{"formula": "thortveitite-type Ca2As2O7", "xc": "r²SCAN", "magnetization M [μ_B/atom]": 0.0}
{"formula": "YReFe11", "sg": "Imm2", "case": "(013) surface", "xc": "r²SCAN", "surface energy [J m-2]": 2.4}
{"formula": "defect chalcopyrite Ga2HgS4(102) surface", "xc": "r2SCAN+rVV10", "surface energy [J m-2]": 0.7}
{"formula": "ScLa3O6(21-31) surface", "sg": "R-3", "xc": "r²SCAN", "surface energy [J m-2]": 1.0}